First-principles data

Q: What does LAK on r2SCAN geometries give for a Ga atom (with a share of the trapped electrons; neighbours O at 1.92, 2.01 and 2.09 Å; nearest metal Zn at 2.44 Å; 1.55 Å from the defect) at an O vacancy (charge 0; the missing O was bonded to 2 Ga and 1 Zn; nearest metals Zn at 1.5 Å, Ga at 1.5 Å, Ga at 2.6 Å, In at 3.3 Å and In at 3.8 Å) in amorphous InGaZnO4 of low density (5.24 g/cm³) (remark: such values missed their lab check; a learned potential made the glass; includes a lasting rearrangement of the glass)?
A: The quadrupole coupling C_Q of ⁷¹Ga is -37.8 MHz and the field-gradient asymmetry η is 0.23.